Calculated properties

rhombohedral ordered K0.5Li0.5TaO3 in R3, No. 146 was studied in DFT (PBEsol), where its theoretical largest energy gap near the Fermi level equals 2.829 eV and its theoretical highest occupied to lowest unoccupied eigenvalue gap equals 2.829 eV.
Within DFT (PBEsol), the (110) facet of tetragonal RuNiAl2 in P4/mmm, No. 123 (4.2 Å film) is found to have a theoretical bandgap energy of 0.00 eV.
trigonal WSiC2 in P3m1, No. 156 was studied in LAK, where its density of states within about 0.4 eV of the Fermi energy equals 0.323 states/eV per atom.
Within PBE+D3(BJ), a sheet of Ti2CO2 in I-4m2 (1 layer) is found to have a mean nearest-neighbor separation of 1.878 Å, a thickness excluding van der Waals radii of 4.205 Å and a length of lattice vector a of 3.240 Å.
The (11-20) facet of trigonal ordered Si0.5Ge0.25Sn0.25 in P3m1, No. 156 (8.1 Å film, hydrogen-capped) was studied in PET-MAD-S 1.6 (machine-learned potential), where its surface energy γ relative to the bulk crystal and gas-phase H2 equals 0.270 J m-2.
Within PET-OMat-S (machine-learned potential), rhombohedral TaSiC2 in R3m, No. 160 is found to have an elastic stiffness c44 of 54.25 GPa.
Within PBE+D3(BJ), a neutral F interstitial in 1T-SnSe2 in P-3m1 (27-atom cell, Sn-rich) is found to have a defect formation enthalpy ΔH_f of -1.52 eV.
trigonal ordered Cd0.5Zn0.5S in P3m1, No. 156 was studied in HSE06@PBE, where its theoretical bandgap energy equals 2.43 eV.